Computed values

According to transition-state theory on ωB97M(2)//PBE0-D3(BJ), the gas-phase reaction MoOCl4 + HF → MoOFCl3 + HCl (remark: not checked against measurements; the barrier from the reactants' complex may be much higher) has a log10(k_obs/s⁻¹) under pseudo-first-order conditions, 100 Pa co-reactant, 200 °C of 0.1, a log10(k_obs/s⁻¹) under pseudo-first-order conditions, 100 Pa co-reactant, 300 °C of 0.6 and a log10(k_obs/s⁻¹) under pseudo-first-order conditions, 100 Pa co-reactant, 400 °C of 1.0.
At the transition-state theory on PBE0-D3(BJ) level, the gas-phase reaction GeMe4 + HF → GeMe3F + CH4 (remark: not checked against measurements; the barrier from the reactants' complex may be much higher) shows a log10(k_obs/s⁻¹) under pseudo-first-order conditions, 100 Pa co-reactant, 200 °C of -12.0, a log10(k_obs/s⁻¹) under pseudo-first-order conditions, 100 Pa co-reactant, 300 °C of -9.4 and a log10(k_obs/s⁻¹) under pseudo-first-order conditions, 100 Pa co-reactant, 400 °C of -7.5.
At the transition-state theory on ωB97M-V//PBE0-D3(BJ) level, the gas-phase reaction TiF4 + SiH4 → TiHF3 + SiH3F (remark: not checked against measurements) shows a log10(k_obs/s⁻¹) under pseudo-first-order conditions, 100 Pa co-reactant, 200 °C of -8.4, a log10(k_obs/s⁻¹) under pseudo-first-order conditions, 100 Pa co-reactant, 300 °C of -6.3 and a log10(k_obs/s⁻¹) under pseudo-first-order conditions, 100 Pa co-reactant, 400 °C of -4.8.
According to transition-state theory on CCSD(T)//PBE0-D3(BJ), the gas-phase reaction AlHMe2 + HF → AlHMeF + CH4 (remark: not checked against measurements; the reactants first form a complex; the barrier from the reactants' complex may be much higher) has a log10(k_obs/s⁻¹) under pseudo-first-order conditions, 100 Pa co-reactant, 200 °C of 5.0, a log10(k_obs/s⁻¹) under pseudo-first-order conditions, 100 Pa co-reactant, 300 °C of 4.7 and a log10(k_obs/s⁻¹) under pseudo-first-order conditions, 100 Pa co-reactant, 400 °C of 4.4.
According to transition-state theory on PBE0-D3(BJ), the gas-phase reaction Rh(Me-amd)3 + H2 → RhH(Me-amd)2 + HMe-amd (Me-amd: N,N'-dimethylacetamidinato) (remark: not checked against measurements; oxidative addition wasn't searched) has a log10(k_obs/s⁻¹) under pseudo-first-order conditions, 100 Pa co-reactant, 200 °C of -6.5, a log10(k_obs/s⁻¹) under pseudo-first-order conditions, 100 Pa co-reactant, 300 °C of -4.6 and a log10(k_obs/s⁻¹) under pseudo-first-order conditions, 100 Pa co-reactant, 400 °C of -3.3.
According to transition-state theory on ωB97M(2)//PBE0-D3(BJ), the gas-phase reaction Rh(iPr-amd)(CO)2 + H2 → RhH(CO)2 + HiPr-amd (iPr-amd: N,N'-diisopropylacetamidinato) (remark: not checked against measurements; the saddle lies below the separated products; oxidative addition wasn't searched) has a log10(k_obs/s⁻¹) under pseudo-first-order conditions, 100 Pa co-reactant, 200 °C of -6.4, a log10(k_obs/s⁻¹) under pseudo-first-order conditions, 100 Pa co-reactant, 300 °C of -4.6 and a log10(k_obs/s⁻¹) under pseudo-first-order conditions, 100 Pa co-reactant, 400 °C of -3.4.
At the transition-state theory on r2SCAN-D4//PBE0-D3(BJ) level, the gas-phase reaction ZrBr4 + NH3 → ZrBr3(NH2) + HBr (remark: not checked against measurements; the saddle lies below the separated products; the barrier from the reactants' complex may be much higher) shows a log10(k_obs/s⁻¹) under pseudo-first-order conditions, 100 Pa co-reactant, 200 °C of -4.4, a log10(k_obs/s⁻¹) under pseudo-first-order conditions, 100 Pa co-reactant, 300 °C of -3.0 and a log10(k_obs/s⁻¹) under pseudo-first-order conditions, 100 Pa co-reactant, 400 °C of -2.0.
According to transition-state theory on PBE0-D3(BJ), the gas-phase reaction SiH2Me2 + NH3 → SiH2Me(NH2) + CH4 (remark: not checked against measurements; the barrier from the reactants' complex may be much higher) has a log10(k_obs/s⁻¹) under pseudo-first-order conditions, 100 Pa co-reactant, 200 °C of -18.5, a log10(k_obs/s⁻¹) under pseudo-first-order conditions, 100 Pa co-reactant, 300 °C of -14.7 and a log10(k_obs/s⁻¹) under pseudo-first-order conditions, 100 Pa co-reactant, 400 °C of -12.1.
According to transition-state theory on PBE0-D3(BJ), the gas-phase reaction W(OtBu)6 + H2O → W(OH)(OtBu)5 + tBuOH (remark: not checked against measurements; the barrier from the reactants' complex may be much higher) has a log10(k_obs/s⁻¹) under pseudo-first-order conditions, 100 Pa co-reactant, 200 °C of -17.8, a log10(k_obs/s⁻¹) under pseudo-first-order conditions, 100 Pa co-reactant, 300 °C of -14.5 and a log10(k_obs/s⁻¹) under pseudo-first-order conditions, 100 Pa co-reactant, 400 °C of -12.2.
According to transition-state theory on ωB97M-V//PBE0-D3(BJ), the gas-phase reaction Ti(OiPr)4 + HF → TiF(OiPr)3 + iPrOH (remark: not checked against measurements; the reactants first form a complex; the barrier from the reactants' complex may be much higher) has a log10(k_obs/s⁻¹) under pseudo-first-order conditions, 100 Pa co-reactant, 200 °C of 4.8, a log10(k_obs/s⁻¹) under pseudo-first-order conditions, 100 Pa co-reactant, 300 °C of 4.3 and a log10(k_obs/s⁻¹) under pseudo-first-order conditions, 100 Pa co-reactant, 400 °C of 4.0.
At the transition-state theory on ωB97M-V//PBE0-D3(BJ) level, the gas-phase reaction CoCp(cod) + NH3 → Co(NH2)(cod) + CpH (cod: 1,5-cyclooctadiene) (remark: not checked against measurements; the products need a change of spin; the barrier from the reactants' complex may be much higher) shows a log10(k_obs/s⁻¹) under pseudo-first-order conditions, 100 Pa co-reactant, 200 °C of -20.7, a log10(k_obs/s⁻¹) under pseudo-first-order conditions, 100 Pa co-reactant, 300 °C of -16.7 and a log10(k_obs/s⁻¹) under pseudo-first-order conditions, 100 Pa co-reactant, 400 °C of -13.8.
According to transition-state theory on PBE0-D3(BJ), the gas-phase reaction NiCl2 + NH3 → NiCl(NH2) + HCl (remark: not checked against measurements; the saddle lies below the separated products; the barrier from the reactants' complex may be much higher) has a log10(k_obs/s⁻¹) under pseudo-first-order conditions, 100 Pa co-reactant, 200 °C of -3.0, a log10(k_obs/s⁻¹) under pseudo-first-order conditions, 100 Pa co-reactant, 300 °C of -1.7 and a log10(k_obs/s⁻¹) under pseudo-first-order conditions, 100 Pa co-reactant, 400 °C of -0.7.